[PBEsol] Au7Ag2In2(110) surface [C2/m, No. 12], 18.6-Å-thick slab: surface energy = 0.97 J/m2